When Ti-doped antipolar orthorhombic Pbca Hf0.5Zr0.5O2 with 25% of the cation sites occupied by Ti (no applied stress, one SQS realization with cell contents Hf12Zr12Ti8O64) is calculated with HSE06 on r2SCAN+rVV10 geometries (remark: not checked against measurements), the calculated energy band gap (counting any defect levels) is 4.22 eV.